Simulation summary

ThRh2Ga (P63/mmc, No. 194) / r²SCAN / average Bader volume per Th atom: 21.2 Å^3 / average Bader volume per Rh atom: 19.5 Å^3 / average Bader volume per Ga atom: 15.0 Å^3
MgCrAu6 (P4/mmm, No. 123) / r²SCAN / average Bader volume per Mg atom: 5.6 Å^3 / average Bader volume per Cr atom: 11.5 Å^3 / average Bader volume per Au atom: 20.1 Å^3
CaY2Cu2AgIn3 (Amm2, No. 38) / r²SCAN / average Bader volume per Ca atom: 14.1 Å^3 / average Bader volume per Y atom: 16.9 Å^3 / average Bader volume per Cu atom: 23.6 Å^3 / average Bader volume per Ag atom: 22.9 Å^3 / average Bader volume per In atom: 26.8 Å^3
Sc4IrGa12 (Im-3m, No. 229) / r²SCAN / average Bader volume per Sc atom: 11.8 Å^3 / average Bader volume per Ir atom: 23.1 Å^3 / average Bader volume per Ga atom: 18.2 Å^3